Computed values

Tl3ClBr2 (P-6m2) by r2SCAN => calculated smallest direct gap 2.432 eV